formula & case & theory & remark & standard electrode potential relative to the standard hydrogen electrode (SHE) [V] \\
\hline
aqueous [SbOF4(OH)]²⁻/[SbF4(OH)]²⁻ couple (2 H⁺ and 2 e⁻ consumed, H2O released) & - & ωB97M-V/C-PCM//B3LYP-D4 with no outer waters & the same calculation in ωB97M-V/SMD missed its lab check & 0.65 \\
aqueous half-reaction [CrF3(H2O)3] + e⁻ ⇌ [CrF3(H2O)2]⁻ + H2O & - & r2SCAN-D4/SMD//B3LYP-D4 with no outer waters and a literature proton hydration energy & the same calculation in ωB97M-V/SMD missed its lab check; the method's mean absolute error on like measurements is 0.26 V; a structure keeps a stray imaginary mode & -1.29 \\
aqueous redox couple [Cu(C9H6NO)(H2O)4]⁺/[Cu(C9H6NO)(H2O)], written as [Cu(C9H6NO)(H2O)4]⁺ + e⁻ ⇌ [Cu(C9H6NO)(H2O)] + 3 H2O & ligand, in any protonation state: 8-hydroxyquinolinate & ωB97M-V/SMD//B3LYP-D4 with no outer waters and a literature proton hydration energy & this method missed its lab check; the method's mean absolute error on like measurements is 0.49 V & 0.24 \\